Simulation summary

Formula, System, Theory, Remark, Result
Zn substituting for Co at the coincidence interface of Si-terminated CoSi2(111) with β-Si3N4(0001), "one solute atom per 0.49 nm², matched at 4:1 surface cells, rotated by 0°, Si3N4 strained by -1.2% and -1.2%", r²SCAN, "not checked against measurements; an idealized interface, with no sites tried inside the Si3N4; depends on the coverage, as the cell is narrow", "E_seg at the most stable segregation site, relative to a substitutional site in bulk CoSi₂ (negative if bound) -0.87 eV"
Si-terminated CoSi₂(111)/Ru(0001) coincidence interface with Cu on the Co site, "substituting for Co 1.4 Å from the interface plane, one solute atom per 0.86 nm², matched at 7:13 surface cells, rotated by 5.2°, Ru strained by 2% and 2%", r²SCAN, "not checked against measurements; an idealized interface, with no sites tried inside the Ru", impurity segregation energy with respect to a substitutional lattice site in bulk CoSi₂ (negative if bound) 0.18 eV
Cl substituting for Co at the coincidence interface of Si-terminated CoSi2(111) with N-terminated wurtzite AlN(000-1), "substituting for Co 1.2 Å from the interface plane, one solute atom per 1.10 nm², matched at 9:13 surface cells, rotated by 13.9°, AlN strained by 0.7% and 0.7%", r²SCAN, "not checked against measurements; an idealized interface, with no sites tried inside the AlN; may depend strongly on the coverage", impurity segregation energy with respect to a substitutional lattice site in bulk CoSi₂ (negative if bound) -1.13 eV